Computed values

NbCo2 [Fd-3m] by MS1 -> density of states within about 0.4 eV of the Fermi level 1.317 states/eV per atom
InAgAu₂ [Pmmn] by vdW-DF2 -> density of states within about 0.4 eV of the Fermi level 0.308 states/eV per atom
CuAl2-type dimolybdenum boride by HSE -> density of states within about 0.4 eV of the Fermi level 0.481 states/eV per atom
RhCoCr₄ [F4̄3m], superlattice, 1/1 stacking by r²SCAN -> density of states within about 0.4 eV of the Fermi level 0.900 states/eV per atom
CoScBC [Pmm2], superlattice, 1/1 stacking by WC -> density of states within about 0.4 eV of the Fermi level 0.560 states/eV per atom
RuTaGe [Pnma] by vdW-DF3-opt2 -> density of states within about 0.4 eV of the Fermi level 0.614 states/eV per atom
CsCl-type FeCo by PBEsol+SOC -> density of states within about 0.4 eV of the Fermi level 0.891 states/eV per atom, largest spin moment on one atom 2.720 μB, largest orbital moment on one atom, in size 0.066 μB [experimental value: ordered moment 3 μB (CuZn type, for Fe, ordered state)]
ordered Zr₀.₅Ti₀.₅Ir₃ [R3̄m], superlattice, 2/2 stacking by BEEF-vdW -> density of states within about 0.4 eV of the Fermi level 0.754 states/eV per atom